Simulation summary

* Sr6HfO8 [Fm-3m], Br substituting for O (6-fold site), 12.5% Br: PBEsol computed largest eigenvalue gap in the neighborhood of the Fermi level 1.413 eV, computed HOMO-LUMO gap 0.000 eV
* InGaAsSb [Cm], (010) facet, 4.3 Å thick layer: PBEsol E_vac − E_VBM 5.00 eV
* Tm2Au2In [P4/mbm]: PET-OMat-S (machine-learned potential) formation energy -0.85 eV per atom
* Sc4NiIn3 [P4/mmm], neutral Sc-on-In antisite (site 2 of 2), 32-atom cell, from the pure elements: r²SCAN+rVV10 (remark: doubtful: it includes the strain energy of another functional's geometry) E_form 0.98 eV
* TaTe4I [P-1], sheet, 2 layers: rVV10 E_vac − E_VBM 5.20 eV
* Nb14WRh [Cmmm]: BEEF-vdW DOS within ~0.4 eV of EF 1.098 states/eV per atom
* CoNiSi4 [Pmmn], (100) facet, 7.5 Å thick layer: r2SCAN electron work function 5.10 eV
* Ta5W4Pd [P4/mmm], neutral W-site vacancy (8-fold site), 40 atoms per supercell, pure elements as reference: PBEsol E_form 3.34 eV